Formula, Symmetry, System, Method, Remark, Result
A15 Ti3Ir, Pm-3n, -, DFT-PBE, -, average DOS within approximately ±0.4 eV of the Fermi level 1.332 states/eV per atom
trigonal Hf3CN2, #164, -, vdW-DF-C09, -, average DOS within approximately ±0.4 eV of the Fermi level 0.277 states/eV per atom
monoclinic Al3Co2, #12, "substitutional iron on the cobalt site (Fe_{Co}), x_Fe = 25%", SCAN, -, average DOS within approximately ±0.4 eV of the Fermi level 0.506 states/eV per atom
rhombohedral Ir3CaSrO8, #160, "neutral iridium vacancy (V_{Ir}), 26-atom simulation cell", DFT-r2SCAN, -, average DOS within approximately ±0.4 eV of the Fermi level 0.591 states/eV per atom
tetragonal Pt4Ir, #87, -, DFT-PBE, -, average DOS within approximately ±0.4 eV of the Fermi level 1.467 states/eV per atom
monoclinic Ni5Pd2CoSi8, #6, -, DFT (LDA), -, average DOS within approximately ±0.4 eV of the Fermi level 0.285 states/eV per atom
stannite SnMnCu2S4, -, "substitutional magnesium on the copper site (Mg_{Cu}), x_Mg = 12.5%", PW91, -, average DOS within approximately ±0.4 eV of the Fermi level 0.163 states/eV per atom; degree of spin polarisation around EF -32.67 %; net spin magnetic moment per cell 19.04 Bohr magnetons; maximum local spin moment 4.205 Bohr magnetons
monoclinic B2NAs, #12, "substitutional oxygen on the nitrogen site (O_{N}), with 12.5% oxygen and +3% equibiaxial strain parallel to (010) in the ordered crystal's frame", PBEsol+D3(BJ), -, average DOS within approximately ±0.4 eV of the Fermi level 0.112 states/eV per atom
orthorhombic ZnHgMg2O4, #47, at a (100) biaxial strain of +1%, DFT-r2SCAN, -, average DOS within approximately ±0.4 eV of the Fermi level 0.073 states/eV per atom
tetragonal perovskite AgCsF3, -, -, TPSS, -, average DOS within approximately ±0.4 eV of the Fermi level 0.247 states/eV per atom
Ti2TaAl5, P4/mmm, "neutral Al vacancy (next to 8 Al and 4 Ti), 32-atom cell", DFT-PBE, -, average DOS within approximately ±0.4 eV of the Fermi level 0.593 states/eV per atom
orthorhombic ordered Zr0.5Ti0.5Ge, #51, -, BLYP, -, average DOS within approximately ±0.4 eV of the Fermi level 0.539 states/eV per atom
LiCo2O4, P2/m, -, DFT-PBE, doubtful, average DOS within approximately ±0.4 eV of the Fermi level 0.514 states/eV per atom; degree of spin polarisation around EF -64.51 %
trigonal SnSi2, #156, "neutral tin vacancy (V_{Sn}) (site 2 of 4), 36-atom simulation cell", rSCAN, -, average DOS within approximately ±0.4 eV of the Fermi level 0.206 states/eV per atom
monoclinic Sn4Cu3Pt, #10, "substitutional zinc on the copper site (Zn_{Cu}) (site 3 of 3), x_Zn = 8.33%", r2SCAN+SOC, -, average DOS within approximately ±0.4 eV of the Fermi level 0.354 states/eV per atom
NbO2, Fddd, -, revPBE, -, average DOS within approximately ±0.4 eV of the Fermi level 0.280 states/eV per atom
orthorhombic Zr2Hf5N7, #71, -, DFT-PBE, -, average DOS within approximately ±0.4 eV of the Fermi level 0.309 states/eV per atom
monoclinic ordered Sn0.1Ge0.9, #8, "neutral oxygen interstitial (O_{i}), 30-atom simulation cell", GFN1-xTB (tight binding), -, average DOS within approximately ±0.4 eV of the Fermi level 0.072 states/eV per atom
hexagonal WSiC2, #186, "substitutional bismuth on the silicon site (Bi_{Si}), x_Bi = 12.5%", rSCAN, -, average DOS within approximately ±0.4 eV of the Fermi level 0.340 states/eV per atom
rhombohedral Ti3Hf4N7, #166, "substitutional oxygen on the nitrogen site (O_{N}) (site 1 of 4), x_O = 14.3%", DFT-r2SCAN, -, average DOS within approximately ±0.4 eV of the Fermi level 0.384 states/eV per atom
rhombohedral Al7Mg, #166, -, DFT (LDA), -, average DOS within approximately ±0.4 eV of the Fermi level 0.369 states/eV per atom
cubic Si4GeC3, #215, "neutral silicon antisite on the carbon site (Si_{C}), 32-atom simulation cell", DFT-PBEsol, -, average DOS within approximately ±0.4 eV of the Fermi level 0.126 states/eV per atom
1T-TiS2, #164, "substitutional bismuth on the titanium site (Bi_{Ti}), 1 out of 9", optB88-vdW, doubtful, average DOS within approximately ±0.4 eV of the Fermi level 0.228 states/eV per atom
monoclinic WHfO4, #7, -, MS2, "doubtful: the average over energy may be far from the value at the Fermi level itself, and can even change the other way", average DOS within approximately ±0.4 eV of the Fermi level 0.357 states/eV per atom
hexagonal MoW2NbS8, #187, "neutral tungsten interstitial (W_{i}), 36-atom simulation cell", vdW-DF, "doubtful: the cells may differ in a second way, such as a distortion that only some of them made, so their differences needn't come from the stated change", average DOS within approximately ±0.4 eV of the Fermi level 0.361 states/eV per atom
hexagonal AlTaTi2C2, #186, "substitutional niobium on the tantalum site (Nb_{Ta}), x_Nb = 25%", AM05, -, average DOS within approximately ±0.4 eV of the Fermi level 0.324 states/eV per atom
rhombohedral ordered InP0.5Sb0.5, #160, "substitutional silicon on the phosphorus site (Si_{P}), x_Si = 25%", DFT-PBE, -, average DOS within approximately ±0.4 eV of the Fermi level 0.200 states/eV per atom
D023 ZrAl3, I4/mmm, "Zn substituting for Al (site 2 of 3), 8.33% Zn", rSCAN, -, average DOS within approximately ±0.4 eV of the Fermi level 0.256 states/eV per atom
orthorhombic GaMg6Sb, #25, "neutral antimony vacancy (V_{Sb}), 32-atom simulation cell", DFT-PBEsol, -, average DOS within approximately ±0.4 eV of the Fermi level 0.432 states/eV per atom
MgCu2-type Al2Ca, -, "neutral calcium vacancy (V_{Ca}), 24-atom simulation cell", DFT-PBEsol, -, average DOS within approximately ±0.4 eV of the Fermi level 0.542 states/eV per atom
trigonal WNbS3Te, #156, "substitutional phosphorus on the sulfur site (P_{S}) (site 1 of 3), 1 out of 12", PBE+D3(BJ), doubtful, average DOS within approximately ±0.4 eV of the Fermi level 0.507 states/eV per atom
Pu2C3-type La2C3, -, "neutral lanthanum vacancy (V_{La}), 40-atom simulation cell", DFT-PBE, -, average DOS within approximately ±0.4 eV of the Fermi level 0.505 states/eV per atom